First-principles data

| Formula | Symmetry | Functional | Calculated minimum direct energy gap [eV] |
|---|---|---|---|
| boron phosphate (BPO4) | C222_1 | HSE | 9.00 |